Simulation summary

crystal	space group	case	functional	remark	result
gas-phase silylation Ir(acac)3 + SiH4 → Ir(SiH3)(acac)2 + Hacac	-	Hacac: acetylacetone (enol), acac: acetylacetonate	transition-state theory with Eckart tunneling on r2SCAN-D4//ωB97X-D3(BJ)	not checked against measurements; part of the path wasn't followed, so the barrier may be higher	log10 of the high-pressure-limit rate constant (cm³ molecule⁻¹ s⁻¹) at 100 °C -22.3; log10 of the high-pressure-limit rate constant (cm³ molecule⁻¹ s⁻¹) at 200 °C -20.3; log10 of the high-pressure-limit rate constant (cm³ molecule⁻¹ s⁻¹) at 300 °C -18.9; log10 of the high-pressure-limit rate constant (cm³ molecule⁻¹ s⁻¹) at 400 °C -17.9
Ni(CO)4 adsorbed on Si-terminated NiSi2(111) precovered with 5.2 I per nm²	-	1.15 nm² cell	optB88-vdW//rev-vdW-DF2	the same calculation in rev-vdW-DF2 missed its lab check on clean surfaces	surface binding energy of the adsorbate, Eb (negative if bound) -0.50 eV; ΔE_ads relative to the clean surface (positive = weaker adsorption) -0.01 eV
C-type Sc2O3	-	interstitial lanthanum diffusion, path: the lowest for long-range travel, charge +3	r2SCAN	a rival form or path lies close; not checked against measurements	pressure derivative of the migration barrier, dE_m/dP 7.0 Å³; lowest slope of migration energy vs. tensile biaxial strain in the (001) plane among hop orientations -166 meV/%; dE_m/dε for in-plane biaxial strain, (001) plane (ε > 0 in tension, max. over orientations) -45 meV/%; smallest signed change in migration barrier per unit tensile strain over all orientations, uniaxial stress along [110] -80 meV/%; highest change in migration barrier per unit tensile strain over all orientations, uniaxial stress along [110] 20 meV/%
bare (0001) face of beta-Si3N4	-	intact adsorbed B2H6, coverage 0.67 per nm²	r2SCAN on r2SCAN+rVV10 geometries	the surface is metastable, as it has a lower form; at best metastable, as a reacted form is lower	vacuum level (VL) shift due to the adsorbate, referenced to the adsorbate-free surface -0.43 eV
Zn-substituted rocksalt CaO (2 Zn_Ca per 16-f.u. cell)	-	one quasi-random cell, stress-free, space group Fmm2, pseudocubic axes a ≤ b ≤ c, single domain at 0 K and fixed strain	PBEsol	the same calculation in r2SCAN+rVV10 missed its lab check; functionals disagree on whether it's polar; the cell is polar, so this may be a frozen ferroelectric's response	static relative permittivity εr (lowest principal value) 23.3; middle principal value of the diagonalised static permittivity tensor 43.0; highest principal value of the static permittivity tensor 55.1
a single Co adatom on Ru(0001) with Sb in a quarter of its top layer	-	-	PBEsol	not checked against measurements; the added element's arrangement is assumed	Ea for hopping along the fast-diffusion direction 0.711 eV; adatom–surface atom exchange barrier, Eex 0.906 eV
clean (110) surface of RuO2	-	etch step SF6(g) → 2 F (each on 1 Ru) + SF4 (near the surface, with no covalent bond to it) (SF6 breaking its S-F bond), 1.18 nm² cell	r2SCAN+rVV10	r2SCAN+rVV10's magnetism here may be an artefact	atomic charge of the reacting Ru atom at the transition state from Bader analysis 1.80 e; atomic charge of the reacting S atom at the transition state from Bader analysis 3.55 e; atomic charge of the reacting F atom at the transition state from Bader analysis -0.58 e
one adsorbed V atom on an Pt(100) substrate	-	-	PBEsol	the same calculation in r2SCAN+rVV10 missed its lab check on barriers; functionals disagree on its spin	Ea for hopping along the fast-diffusion direction 1.463 eV; adatom–surface atom exchange barrier, Eex 0.231 eV
hydroxylated monoclinic HfO2(-111) surface (2.3 terminal OH/nm², 2.3 bridging OH/nm²)	-	O atom (bonded to C, and to Hf of the surface) of intact adsorbed HCHO, coverage 0.76 per nm²	PBEsol ΔSCF on r2SCAN+rVV10 geometries	not checked against measurements; a bond of the surface opens	O 1s core-electron binding energy shift (ΔCEBE) relative to O bound to C in an isolated HCHO molecule -3.70 eV
3C-SiC	F-43m	vanadium (V, which isn't a vacancy) on Si's site, 3C polytype, charge -1, spin 1, about Td symmetry, nucleus: C with 4 Si at 1.88 to 1.90 Å, 3.61 Å from the atom with the most spin, mean of 12 alike	r2SCAN on HSE06 geometries	-	integrated spin magnetization in the atom's Voronoi volume 0.000 electrons
bare Mo(110)	-	C atom (bonded to 3 H and C; one of 6 alike) of intact adsorbed SiH2(NHtBu)2, coverage 0.65 per nm²	PBEsol ΔSCF on r2SCAN+rVV10 geometries	not checked against measurements; at best metastable, as a reacted form is lower	core-level C 1s binding-energy shift (relative to C bonded to 3 H and C in gaseous SiH2(NHtBu)2, after adding the adsorbate-free surface's work function) -0.83 eV
Ge(111), with one H on each top Ge atom	-	etch step (*Ge)2GeF2 + HF(g) + H2O(g) → (*Ge)GeF3 + *GeH + H2O(g) (HF breaking the Ge-Ge back bond, with H2O as the proton's relay; once the site has reacted with 1 HF), 1.25 nm² cell	HSE06-D3(BJ)//r2SCAN+rVV10	not checked against measurements	pre-reaction coadsorption energy of the two molecules (negative values indicate binding) -0.92 eV; ΣE(isolated products) − ΣE(isolated reactants) 0.06 eV; E(adsorbed products) − E(separated reactants) -0.14 eV; E_des of the gaseous product 0.20 eV